| Crystal | Space group | Case | Method | Result |
|---|---|---|---|---|
| TiGeO4 | Cmmm | -1.6% biaxial strain in the (001) plane | DFT-PBEsol | computed smallest direct gap 1.147 eV |
| W2MoSi6 | C222 | +2.4% biaxial strain in the (100) plane | WC | computed electronic band gap 0.0 eV |
| Rb3Fe2F9 | P6_3/mmc | - | PBE+U | magnetization M 0.7 μ_B/atom |
| CSi5 | Imm2 | - | PET-OMat-S (machine-learned potential) | B0 110 GPa |